PBEsol gives LaCuO3 [#40] a hole eff. mass (directional harmonic avg.) of 2.990 m₀.

r2SCAN predicts that AuGaS2 [I-42d] has a hole eff. mass (directional harmonic avg.) of 0.193 m₀.

PBEsol gives CaCdPH [#186] (+1% biaxial strain in the (0001) plane) a hole eff. mass (directional harmonic avg.) of 0.590 m₀, a strain energy of 1.321 meV per atom and a mean in-plane normal stress in the tension-positive convention of 1.200 GPa.

PBEsol gives BiGa2AlN4 [#82] a hole eff. mass (directional harmonic avg.) of 1.225 m₀.

PBEsol predicts that CsRb2TcO4 [#82] (remark: doubtful) has a hole eff. mass (directional harmonic avg.) of 4.752 m₀.

revTPSS gives BaTiPb2O6 [#99] a hole eff. mass (directional harmonic avg.) of 1.560 m₀.

r2SCAN+rVV10 gives PtSnSe3 [C2/m] a hole eff. mass (directional harmonic avg.) of 0.888 m₀.

mBJ gives CsHgTlCl6 [#149] (remark: doubtful) a hole eff. mass (directional harmonic avg.) of 6.401 m₀.

r2SCAN+D3(BJ) predicts that C18H10Cl2 [#2] (remark: doubtful: the cell isn't fully relaxed) has a hole eff. mass (directional harmonic avg.) of 3.498 m₀.

r2SCAN gives Cs4HClBr2 [#10] (remark: doubtful) a hole eff. mass (directional harmonic avg.) of 3.984 m₀.

r2SCAN+D3(BJ) gives C4O6 [#14] (remark: doubtful) a hole eff. mass (directional harmonic avg.) of 5.020 m₀.

PBEsol predicts that Sr4AsBr5 [#12] has a hole eff. mass (directional harmonic avg.) of 0.693 m₀, a Voigt–Reuss–Hill shear modulus of 9.86 GPa, an E_VRH of 24.73 GPa, a Poisson's ratio (Voigt–Reuss–Hill average) of 0.254 and a polycrystalline longitudinal elastic wave velocity vl of 2.781 km/s.

WC gives SrPbSn2O6 [#121] (+3% biaxial strain in the (100) plane) a hole eff. mass (directional harmonic avg.) of 1.171 m₀.

HLE16 predicts that ordered Sn0.5Ge0.5S0.5Se0.5 [#6] (+1.5% shear strain between [100] and [001]) has a hole eff. mass (directional harmonic avg.) of 0.834 m₀.

rVV10 gives CCl3F3Pb [C2/m] a hole eff. mass (directional harmonic avg.) of 2.985 m₀.

r2SCAN gives ordered Sn0.5Ge0.5Si2N4 [#6] a hole eff. mass (directional harmonic avg.) of 1.389 m₀.